- Cs2AuH2 [R-3m]: r2SCAN+rVV10 (remark: the magnetic order is undecided) net magnetic moment 0.15 μB/atom
- TlAl7Cr7GeSb8O48 [Cmm2, orthorhombic]: r2SCAN+U (remark: the magnetic order is undecided) net magnetic moment 0.19 μB/atom
- Tl2GeO3 [Cc, monoclinic]: r2SCAN meta-GGA net magnetic moment 0.00 μB/atom
- Ca3Cu4Zn4 [I-43m, cubic]: r2SCAN meta-GGA net magnetic moment 0.00 μB/atom
- Rb5CoSe4 [Cmc2_1, orthorhombic]: r2SCAN+rVV10 net magnetic moment 0.00 μB/atom
- Ga12Al11ReN24 [R3, rhombohedral]: r2SCAN meta-GGA net magnetic moment 0.00 μB/atom
- neodymium zirconate (Nd2Zr2O7) [Fd-3m, cubic]: r2SCAN meta-GGA (remark: 4f moments left out) net magnetic moment 0.00 μB/atom
- LiAgZnGeS4 [Pc]: HSE06 hybrid DFT net magnetic moment 0.00 μB/atom